Simulation summary

| crystal | symmetry | functional | remark | energy of mixing from Cs2In3 and K2In3 in the I4/mmm structure [meV/atom] |
|---|---|---|---|---|
| Cs3KIn6 | I-4m2 | LDA+SOC | doubtful: the cell and its end members may not have kept one structure | 4.908 |